Calculated properties

r2SCAN+rVV10 gives the band of the antisymmetric C-H stretch of CH3 bonded to Si (2 modes per cell) at the reacting site after the step SiH3CH3(g) → SiH2CH3* + H* (at an adatom and the nearest rest atom (bare Si and bare Si)) on clean Si(111)-2×2 with adatoms (1.5 nm² cell) (remark: the product may have lower forms) a mean length of the stretching bonds of 1.093 Å and a Cartesian force constant between the bond's two atoms (along the bond) of 30.3 eV/Å².
PBEsol predicts that the band of the Si-N stretch of NH2 bonded to Si (mixed with the bend of CH bonded to two C and Hf; motion of the slab's own bonds; one mode per cell) at the reacting site after the step N-H* + Hf(MeCp)2Me(OMe) → N-Hf(MeCp)2(OMe)* + CH4 on (0001) face of beta-Si₃N₄ carrying 6.0 NH₂ sites and 6.0 NH sites per nm² (1.5 nm² cell) (remark: the product may have lower forms) has a mean length of the stretching bonds of 1.734 Å.
rev-vdW-DF2 predicts that the band of the O-C stretch of CH3 bonded to O (mixed with the bend of OH bonded to two Al and Hf; one mode per cell) at the reacting site after the step O-H* + Hf(MeCp)2Me(OMe) → O-Hf(MeCp)2(OMe)* + CH4 on surface-hydroxylated α-Al₂O₃(0001) with bridge-bonded OH at an areal density of 15.3 nm⁻² (1.4 nm² cell) (remark: the product may have lower forms) has a mean length of the stretching bonds of 1.402 Å.
rev-vdW-DF2 gives the band of the antisymmetric Al-N stretch of NH bonded to three Al (mixed with the skeletal bend at NH bonded to three Al; skeletal bend at Al bonded to four N; 9 modes per cell) on AlN(10-10) slab with a single H adsorbed on every top-layer N and a single NH₂ on every top-layer Al (0.9 nm² cell) a mean length of the stretching bonds of 1.895 Å.
r2SCAN+rVV10 gives the band of the O-H stretch of OH bonded to Si (the lower in wavenumber of 2 such; one mode per cell) at the reacting site before the step O-SiH2I* + H2O → O-SiH2(OH)* + HI (earlier: SiH2I2 binds at O-H and loses I as HI) on α-cristobalite SiO2(101) with 4.9 single silanols per nm² (1.6 nm² cell) a mean length of the stretching bonds of 0.967 Å and a Cartesian force constant between the bond's two atoms (along the bond) of 46.8 eV/Å².
r2SCAN+rVV10 predicts that the band of the symmetric C-H stretch of CH2 bonded to C and N (2 modes per cell) at the reacting site after the step Ge-H* + Hf(NEtMe)4 → Ge-Hf(NEtMe)3* + HNEtMe on Ge(100)-(2×1)-H phase with all dimers doubly occupied as H–Ge–Ge–H (1.3 nm² cell) (remark: the product may have lower forms) has a mean length of the stretching bonds of 1.104 Å and a Cartesian force constant between the bond's two atoms (along the bond) of 26.6 eV/Å².
PBEsol gives the band of the symmetric Ru-O stretch of O bonded to C and three Ru (mixed with the skeletal bend at Ru bonded to O and 9 Ru; motion of the slab's own bonds; one mode per cell) at the reacting site before the step OMe* + H* → MeOH (earlier: MeOH dissociates at a bond to H) on Ru(0001) with no preadsorbed species (1.0 nm² cell) a mean length of the stretching bonds of 2.130 Å.
PBEsol predicts that the band of the antisymmetric Zn-F stretch of F bonded to three Zn (mixed with the skeletal bend at Zn bonded to four F and O; skeletal bend at Zn bonded to two F and two O; 12 modes per cell) on fluorinated wurtzite ZnO(10-10), with 11.9 F per nm² (1.3 nm² cell) has a mean length of the stretching bonds of 2.018 Å.
r2SCAN+rVV10 gives the band of the antisymmetric Ga-N stretch of NH bonded to three Ga (mixed with the skeletal bend at NH bonded to three Ga; skeletal bend at Ga bonded to four N; 11 modes per cell) on GaN(10-10) slab with a single H adsorbed on every top-layer N and a single NH₂ on every top-layer Ga (1.0 nm² cell) a mean length of the stretching bonds of 1.949 Å and a Cartesian force constant between the bond's two atoms (along the bond) of 8.7 eV/Å².
r2SCAN+rVV10 gives the band of the O-H stretch of OH bonded to Hf (2 modes per cell) at the reacting site before the step Mo(CO)6 → Mo(CO)5* + CO on hydroxylated m-HfO₂(-111) (2.3 terminal OH and 2.3 μ-OH per nm²) (1.3 nm² cell) a mean length of the stretching bonds of 0.961 Å and a Cartesian force constant between the bond's two atoms (along the bond) of 49.7 eV/Å².
rev-vdW-DF2 gives the band of the antisymmetric C-H stretch of CH3 bonded to Si (6 modes per cell) at the reacting site after the step Si-H* + SiMe3(NMe2) → Si-SiMe3* + HNMe2 on 4H-SiC(0001), with one H on each top Si atom (1.0 nm² cell) (remark: the product may have lower forms) a mean length of the stretching bonds of 1.101 Å.